First-principles data

- amorphous Hf37La31Al25Si7 oxide: r2SCAN+rVV10 (remark: a learned potential made the glass) electronic dielectric constant 3.75, static dielectric constant 17.3